a single In adatom on β-Si3N4(10-10) with 4.5 NH2 and 4.5 NH per nm², unreacted with the surface
functional: HSE06+D3(BJ)//r²SCAN+rVV10
remark: the same calculation in r2SCAN+rVV10 missed its lab check
binding energy against the free atom (positive if bound): 1.06 eV

a single Mn adatom on Si(111), with one H on each top Si atom, including any reaction with the surface
functional: rev-vdW-DF2
remark: the same calculation in r2SCAN+rVV10 missed its lab check; an atom lies within the surface; it reacts with the surface, and a lower structure may well be missing
binding energy against the free atom (positive if bound): 1.93 eV

single Fe adatom on a free monolayer of MoS2, with one top S in 16 missing, no reaction with the surface
functional: r²SCAN+rVV10
remark: this method missed its lab check
binding energy against the free atom (positive if bound): 3.76 eV

isolated Nb atom on Ru(0001) precovered with 1 ML of fcc-site H, no reaction with the surface
functional: RPBE
remark: the same calculation in r2SCAN+rVV10 missed its lab check; rests on an intact structure that is metastable against reacting with the surface
binding energy against the free atom (positive if bound): 4.75 eV

single Sb adatom on α-cristobalite SiO2(101) with 2.4 OSiMe3 and 2.4 OH per nm², no reaction with the surface
functional: rev-vdW-DF2
remark: the same calculation in r2SCAN+rVV10 missed its lab check; an atom lies within the surface
binding energy against the free atom (positive if bound): 0.24 eV

single Ni adatom on bare rutile TiO2(110), no reaction with the surface
functional: PBEsol
remark: the same calculation in r2SCAN+rVV10 missed its lab check; depends on the slab's thickness
binding energy against the free atom (positive if bound): 3.18 eV

Au adatom on single-layer 1T-PtSe2, no reaction with the surface
functional: r²SCAN+rVV10
remark: this method missed its lab check
binding energy against the free atom (positive if bound): 1.55 eV

a single Zn adatom on TiN(111), with a full layer of NH in the places of the next N, unreacted with the surface
functional: r²SCAN+rVV10
remark: this method missed its lab check; an idealized termination
binding energy against the free atom (positive if bound): 0.21 eV

a single Ir adatom on fluorinated α-Al2O3(0001), with 15.3 bridging F per nm², unreacted with the surface
functional: PBEsol
remark: the same calculation in r2SCAN+rVV10 missed its lab check
binding energy against the free atom (positive if bound): 0.05 eV

single Bi adatom on 4H-SiC(0001) with one H bonded to each top Si atom, no reaction with the surface
functional: PBEsol
remark: the same calculation in r2SCAN+rVV10 missed its lab check; rests on an intact structure that is metastable against reacting with the surface
binding energy against the free atom (positive if bound): 0.07 eV

single Fe adatom on hydroxylated monoclinic HfO2(-111), with 2.3 terminal OH and 2.3 bridging OH per nm², no reaction with the surface
functional: rev-vdW-DF2
remark: the same calculation in r2SCAN+rVV10 missed its lab check
binding energy against the free atom (positive if bound): 1.81 eV